With ωB97M-V//r²SCAN+rVV10, we obtain for thiophene adsorbed on dried amorphous SiO2, with strained, exposed Si and 1.4 free OH per nm² (coverage 0.69 per nm², intact) (remark: the same calculation in r2SCAN+rVV10 missed its lab check; one small patch, and a learned potential made the glass; the surface is metastable, as it has a lower form) a binding energy to the surface (negative if bound) of -0.67 eV. With CCSD(T)//ωB97X-D3(BJ), we obtain for InH(OH)⁻ formation by electron attachment to gas-phase InH2(OH) with loss of a neutral hydrogen atom (remark: not checked against measurements) a thermochemical reaction threshold ΔE(0 K) of 1.18 eV. With HSE06 ΔSCF on r²SCAN+rVV10 geometries, we obtain for an N atom (bonded to 2 C and Hf) of intact adsorbed Hf(NEtMe)4 on bare (0001) surface of α-Al2O3 (coverage 0.73 per nm²) (remark: its lab check passed, but had no case like this) a binding energy Eb of the nitrogen 1s level with respect to the vacuum level of the surface without adsorbates (calibrated to one measured line) of 402.54 eV. Calculations on TiO2 (anatase, 16 f.u.) with Ti partially replaced by 1 Sr and 2 Ta (lowest arrangement found, stress-free, space group C2, the ideal anatase cell's axes a ≤ b, single domain at 0 K and fixed strain) with DFT-LDA (remark: the same calculation in r2SCAN+rVV10 missed its lab check) yield a smallest eigenvalue of the static dielectric tensor of 25.1, a middle eigenvalue of ε_static of 45.9 and an ε_static (largest eigenvalue) of 48.2. Calculations on a copper-on-zinc substitution complexed with a vacant zinc site in ZnO (charge 0, spin 3/2, about C1 symmetry, nucleus: O with 1 Cu at 1.94 Å and 3 Zn at 1.94 to 2.01 Å, 1.94 Å from the atom with the most spin) with HSE06 hybrid DFT (remark: sensitive to the k-mesh) yield a ¹⁷O isotropic hyperfine coupling constant of -3.41 MHz, a ¹⁷O anisotropic hfi parameter (A∥ − a)/2 of 2.16 MHz, a spin density integrated over the atom's Voronoi cell of 0.068 electrons, a net s-electron spin within the atom's projector augmented-wave sphere of 0.002 electrons and a p-orbital spin population in the atom's PAW sphere of 0.061 electrons. Calculations on the isolated neutral Ne–Sr diatomic system (lowest electronic state found, relative to the separate atoms) with scalar-relativistic CCSD(T) (remark: not checked against measurements) yield an interatomic potential at 1.1 Å of 47.37 eV, an interatomic potential at 1.2 Å of 32.90 eV, an interatomic potential at 1.3 Å of 22.80 eV, an interatomic potential at 1.4 Å of 15.67 eV, an interatomic potential at 1.5 Å of 10.67 eV and an interatomic potential at 1.6 Å of 7.228 eV. Calculations on the gas-phase dissociative ionization e⁻ + GaBr3(py) → GaBr3 + pyridine⁺ + 2 e⁻ (py: pyridine) with r²SCAN-D4//ωB97X-D3(BJ) (remark: not checked against measurements) yield a thermochemical reaction threshold ΔE(0 K) of 10.23 eV. With harmonic transition-state theory on rev-vdW-DF2, we obtain for CHC* dissociation to C2* + H* on the NiAl(110) surface exposing both Al and Ni (remark: this method missed its lab check on barriers) a log₁₀ of the forward rate constant kf (s⁻¹) at 200 °C of 0.7, a log₁₀ of the forward rate constant kf (s⁻¹) at 300 °C of 2.9, a log₁₀ of the forward rate constant kf (s⁻¹) at 400 °C of 4.4 and a log10 of the reverse rate constant in s⁻¹ at 300 °C, per site at unit coverages of 4.6.